SnSb4Se7 in P-3m1 was studied in r2SCAN+rVV10, where its calculated Eg^dir equals 0.157 eV.